DFT results

crystal; symmetry; system; functional; remark; result
HfZrAl3; C2, monoclinic; -; DFT (r2SCAN); -; average DOS within approximately ±0.4 eV of the Fermi level 0.492 states/eV per atom
B2 TiRu; Pm-3m; Sc substituting for Ru, 6.25% Sc; DFT (r2SCAN); -; average DOS within approximately ±0.4 eV of the Fermi level 0.411 states/eV per atom
Y3Ag3Ga8; C2/m; Sc substituting for Y (17-fold site), 1 in 6; DFT (LDA); -; average DOS within approximately ±0.4 eV of the Fermi level 0.309 states/eV per atom
InAl5N5As; P3m1, trigonal; carbon at the nitrogen position (site 1 of 5), substitution level 1/15; DFT (r2SCAN); -; average DOS within approximately ±0.4 eV of the Fermi level 0.059 states/eV per atom
MnRh6Al5; Cmmm, orthorhombic; -; DFT (r2SCAN); -; "average DOS within approximately ±0.4 eV of the Fermi level 0.196 states/eV per atom; spin polarization P close to the Fermi level 15.21 %; highest spin magnetic moment among all atomic sites 4.027 Bohr magnetons"
RuRh5Pd2; I4/mmm; neutral Pd-on-Rh antisite (next to 4 Pd, 6 Rh and 2 Ru), 32-atom cell; hybrid DFT (HSE06); -; average DOS within approximately ±0.4 eV of the Fermi level 0.948 states/eV per atom
Sr3ScIn12; P4/mmm, tetragonal; neutral strontium vacancy (site 1 of 2), 32-atom supercell; r²SCAN+D3(BJ)-ATM; -; average DOS within approximately ±0.4 eV of the Fermi level 0.482 states/eV per atom
Nb3Mo3AgAl; R3, rhombohedral; -; v2-sregTM; -; average DOS within approximately ±0.4 eV of the Fermi level 1.059 states/eV per atom
Ca2MgZnBi4; C2, monoclinic; -; DFT-PBEsol; doubtful; average DOS within approximately ±0.4 eV of the Fermi level 0.189 states/eV per atom
Mg2PdAu6; C2/m, monoclinic; -; hybrid DFT (HSE06); -; average DOS within approximately ±0.4 eV of the Fermi level 0.242 states/eV per atom
Ti2FeIr2PdGa2; P-4m2, tetragonal; -; BLYP; -; average DOS within approximately ±0.4 eV of the Fermi level 0.444 states/eV per atom
Sc7CBr12; R3, rhombohedral; chlorine at the bromine position (site 3 of 4), substitution level 1/24; MS1; -; average DOS within approximately ±0.4 eV of the Fermi level 0.375 states/eV per atom
perovskite LiEuH3; -; -; HSE03; -; "average DOS within approximately ±0.4 eV of the Fermi level 0.004 states/eV per atom; highest spin magnetic moment among all atomic sites 6.868 Bohr magnetons"
HfRhNi4; F-43m, cubic; iridium at the rhodium position, substitution level 1/4; vdW-DF2; -; average DOS within approximately ±0.4 eV of the Fermi level 1.575 states/eV per atom
LaScNi2Ga2; P-3m1, trigonal; -; r²SCAN+rVV10+SOC; -; average DOS within approximately ±0.4 eV of the Fermi level 0.749 states/eV per atom
niobium monoboride; Fm-3m, cubic; -; hybrid DFT (HSE06); -; average DOS within approximately ±0.4 eV of the Fermi level 0.166 states/eV per atom
Nb14MoRh; P4/mmm; -; mBEEF; -; average DOS within approximately ±0.4 eV of the Fermi level 1.039 states/eV per atom
MnAu2Ga; Fm-3m, cubic; cadmium at the gallium position, substitution level 1/8; r²SCAN+rVV10; -; "average DOS within approximately ±0.4 eV of the Fermi level 0.343 states/eV per atom; spin polarization P close to the Fermi level -22.80 %; net spin magnetization integrated over the cell 34.01 Bohr magnetons; highest spin magnetic moment among all atomic sites 4.261 Bohr magnetons"
Ba2Pd4Zn3Ga; P-4m2, tetragonal; -; DFT-PBEsol; -; average DOS within approximately ±0.4 eV of the Fermi level 0.437 states/eV per atom
Ca3MgPd8; R3m; Ti substituting for Ca (next to 3 Ca, 1 Mg and 12 Pd), 1 in 12; HISS; -; "average DOS within approximately ±0.4 eV of the Fermi level 0.344 states/eV per atom; spin polarization P close to the Fermi level 4.93 %; net spin magnetization integrated over the cell 1.758 Bohr magnetons; highest spin magnetic moment among all atomic sites 1.279 Bohr magnetons"
V4InAlC2; P-6m2, hexagonal; gallium at the indium position, substitution level 1/4; HSEsol; -; average DOS within approximately ±0.4 eV of the Fermi level 0.410 states/eV per atom
Ni2PO5; Fddd, orthorhombic; sulfur at the phosphorus position, substitution level 1/4; hybrid DFT (HSE06); doubtful: the cell isn't fully relaxed; "average DOS within approximately ±0.4 eV of the Fermi level 0.003 states/eV per atom; net spin magnetization integrated over the cell 1 Bohr magnetons; highest spin magnetic moment among all atomic sites 1.762 Bohr magnetons"
gold; Fm-3m, cubic; substitutional zirconium dopant, substitution level 1/27; DFT (r2SCAN); -; average DOS within approximately ±0.4 eV of the Fermi level 0.373 states/eV per atom
Rb5Hg19; I4/m, tetragonal; -; v2-sregTM; -; average DOS within approximately ±0.4 eV of the Fermi level 0.373 states/eV per atom
eta-AuSn4; Ccce; -; DFT (LDA); -; average DOS within approximately ±0.4 eV of the Fermi level 0.429 states/eV per atom
Sc4SiTe3; P2/c, monoclinic; -; DFT (LDA); -; average DOS within approximately ±0.4 eV of the Fermi level 0.474 states/eV per atom
AuAg2Sn; P4/mmm; -; r²SCAN+rVV10+SOC; -; average DOS within approximately ±0.4 eV of the Fermi level 0.296 states/eV per atom
Hf8C4N3; C2/m; Nb substituting for Hf (next to 4 C and 1 N), 1 in 16; DFT (r2SCAN); -; average DOS within approximately ±0.4 eV of the Fermi level 0.227 states/eV per atom
Ta3Nb3In2; I4mm, tetragonal; -; vdW-DF-cx; -; average DOS within approximately ±0.4 eV of the Fermi level 0.649 states/eV per atom
Y6Li2Cu10Sn3Ge9; P2, monoclinic; dopants far apart; DFT-PBEsol; -; "average DOS within approximately ±0.4 eV of the Fermi level 0.323 states/eV per atom; pair interaction energy (negative = attractive) -0.022 eV"
Sc2AsSb; P63/mmc, hexagonal; bismuth at the antimony position, substitution level 1/8; DFT (LDA); doubtful; average DOS within approximately ±0.4 eV of the Fermi level 0.285 states/eV per atom
Zr2W2C3; R-3m, rhombohedral; hafnium at the tungsten position, substitution level 1/8; DFT (r2SCAN); -; average DOS within approximately ±0.4 eV of the Fermi level 0.311 states/eV per atom